HSE06 hybrid DFT predicts that Ag3F7Ge (space group R3m) (uniaxial strain ∥ [11-20]: +3%, transverse dimensions constant) has a calculated band-gap energy of 2.65 eV.
RS-DDH predicts that CIF3 (space group Cmc21) has a calculated band-gap energy of 6.75 eV.
r2SCAN meta-GGA gives Mn5Te4 (space group I4/m) (ferromagnetic) a calculated band-gap energy of 0.00 eV.
GGA-PBEsol predicts that Ag2ZnSnSTe3 (space group Cm) (-1% biaxial strain in the (001) plane) has a calculated band-gap energy of 0.00 eV.